Al2SiTe [I-42d]
functional: DFT-r2SCAN
electronic part of the relative permittivity at the r²SCAN level: 9.69

ZrTaC$_2$ [R$\bar{3}$m]
functional: Eliashberg theory (on r²SCAN's linear response, with PBEsol's spin-orbit correction)
ξ$_{clean}$ (r²SCAN, incl. spin-orbit coupling correction, if any): 158 nm
λ × mean-squared phonon energy from r2SCAN (SOC correction included, if any): 1246 meV²
ω$_{log}$ (r2SCAN, with any SOC correction): 30.0 meV

Li$_5$NbO$_5$ [C2/m], (010) surface
functional: DFT-r2SCAN
γ$_{surf}$: 0.63 J/m^2

ordered Cd$_{0.5}$Zn$_{0.5}$Te [I$\bar{4}$2d]
functional: r²SCAN+rVV10
crystallographic density D$_x$: 5.77 g/cc
decomposition energy (negative if stable): 4 meV/atom
E$_{coh}$: 2.53 eV per atom

dolomite-type MgSn(BO$_3$)$_2$
functional: r²SCANh
calculated band gap: 5.74 eV

ordered GaSb$_{0.75}$As$_{0.25}$ [I$\bar{4}$2m]
functional: r²SCAN+rVV10
crystallographic density D$_x$: 5.56 g/cc
decomposition energy (negative if stable): 15 meV/atom
E$_{coh}$: 3.20 eV per atom

tetragonal Ag2MgSiTe4 [I-42m, No. 121]
functional: Boltzmann equation in r²SCAN+rVV10
coherence fraction κ$_C$/(κ$_P$ + κ$_C$) at room temperature from r2SCAN BTE calculations: 10.00 %
r2SCAN Boltzmann-transport lattice thermal conductivity anisotropy (highest/lowest direction) at room temperature: 1.53
worst-direction phonon thermal conductivity k$_{ph}$ at room temperature (Boltzmann transport, r2SCAN): 0.73 W/m-K
average phonon linewidth-to-frequency ratio at room temperature from the Boltzmann transport equation with r2SCAN: 4.30 %
Tr(κ$_L$)/3 at room temperature from DFT (r2SCAN) and the Boltzmann transport equation: 0.98 W/m-K

Ti5VC5 [C2/m]
functional: DFT-r2SCAN
crystallographic density D$_x$: 4.92 g/cc
decomposition energy (negative if stable): 75 meV/atom
E$_{coh}$: 6.87 eV per atom
DOS(E$_F$): 0.37 per eV per atom

La$_3$MgN [Pm$\bar{3}$m]
functional: DFT-r2SCAN
ΔE$_f$: -0.71 eV per atom

CaSn2Sb2 [Cmcm], (021) surface
functional: r²SCAN+rVV10
γ$_{surf}$: 0.50 J/m^2

Mo$_2$Be [I4/mcm], (321) surface
functional: DFT-r2SCAN
γ$_{surf}$: 3.32 J/m^2

TlBrF [P4/mbm]
functional: DFT-r2SCAN
volume per atom: 26.6 A^3/atom

Cu$_8$Be [I4/mmm]
functional: DFT-r2SCAN
volume per atom: 11.1 A^3/atom

NdBrF$_2$ [P2$_1$/m]
functional: DFT-HSE06
remark: 4f levels left out
calculated band gap: 5.64 eV

Sc5SiTe4 [I4/m]
functional: r²SCAN+rVV10
remark: the magnetic order is undecided
maximum atomic magnetic moment μ$_{max}$: 0.10 Bohr magnetons
μ_0M_s: 0.03 T
Fermi-level spin polarization magnitude: 6 %
ferromagnetic stabilization energy relative to the lowest competing magnetic order: 3 meV per magnetic atom

Tb$_5$AsSe$_5$ [C2/m], (101) surface
functional: DFT-r2SCAN
WF: 3.13 eV

calcium-ferrite-type CaGa$_2$O$_4$
functional: DFT-r2SCAN
high-frequency dielectric constant: 3.96

TaSiAs [P4/nmm]
functional: DFT-r2SCAN
crystallographic density D$_x$: 9.78 g/cc
decomposition energy (negative if stable): -50 meV/atom
E$_{coh}$: 5.68 eV per atom
DOS(E$_F$): 0.24 per eV per atom

BaSn2Bi [Cm]
functional: r²SCAN+rVV10
net spin moment: 0.00 Bohr magnetons per atom

CdIn$_2$GeAs$_4$ [I$\bar{4}$2m]
functional: r²SCAN+rVV10
lattice contribution to the thermal conductivity along a at room temperature (Boltzmann transport, r2SCAN functional): 10.02 W/m-K
component of the lattice thermal conductivity tensor along b at room temperature (DFT-r2SCAN, BTE): 10.02 W/m-K
lattice thermal conductivity κ$_L$ in the c direction at room temperature from the phonon BTE with the r2SCAN functional: 9.30 W/m-K
κ-weighted median phonon MFP (r2SCAN, BTE, 300 K): 264.5 nm
Tr(κ$_L$)/3 of the isotopically pure material at room temperature (BTE, r2SCAN functional): 9.86 W/m-K
four-phonon scattering fraction for heat-carrying modes at room temperature from the Boltzmann transport equation with r2SCAN: 15.4 %

Ti$_2$Mo$_2$C$_3$ [C2/m], (31$\bar{1}$) surface
functional: DFT-PBEsol
WF: 4.08 eV

Hf$_2$Sb$_3$Te [P2$_1$/m]
functional: Meep, on r²SCAN+rVV10
polarization extinction ratio (PER) of the wire grid at 193 nm: 17.4 dB
transmittance of the wire-grid polariser at a wavelength of 193 nm: 34 %

Ga$_4$Se$_3$ [Pnnm]
functional: perturbation theory (r²SCAN)
ε$_∞$ used in AMSET: 11.8

Sr$_6$BiO$_8$ [Fm$\bar{3}$m]
functional: DFT-r2SCAN
ΔE$_f$: -2.62 eV per atom

MnFe$_8$ [I4/mmm], (110) surface
functional: DFT-r2SCAN
WF: 4.64 eV

Mg$_2$CdSe$_3$ [Cmc2$_1$], temperature: 900, bands: hse06, carriers: holes, doping: 19
functional: strained cells' levels (r²SCAN, without spin-orbit coupling)
hole deformation potential Ξ$_h$: 1.8 eV

Rb2S3 [Cmc21]
functional: DFT-PBEsol
crystallographic density D$_x$: 3.03 g/cc
decomposition energy (negative if stable): -31 meV/atom
expt.: density = 2.68 g/cm³

CaCu$_6$O$_8$ [Fm$\bar{3}$m], temperature: 300
functional: Boltzmann equation in r²SCAN+U
remark: without scattering by electrons or spins; metallic, and in good metals electrons carry most of the heat; the lattice part leaves out scattering by electrons, so may be too high
κ$_l$,avg at room temperature from r²SCAN+U: 20.13 W/m-K
lattice thermal conductivity along the least conductive direction at room temperature (BTE, r2SCAN+U): 20.13 W/m-K
κ$_{lat}$ anisotropy ratio (max/min) at room temperature from BTE calculations using r2SCAN with a Hubbard U correction: 1.00

ZrVF$_6$ [Fm$\bar{3}$m]
functional: DFT-r2SCAN
net spin moment: 0.00 Bohr magnetons per atom

ordered Mg$_{0.5}$Cd$_{0.5}$Se$_{0.5}$S$_{0.5}$ [P3m1]
functional: r²SCAN+rVV10
G: 17 GPa
Young's modulus: 45 GPa

Sc$_{11}$Rh$_4$In$_9$ [Cmmm], (120) surface
functional: r²SCAN+rVV10
WF: 3.80 eV

CuMnInSe$_3$ [Cm]
functional: r²SCAN+rVV10
volume per atom: 24.3 A^3/atom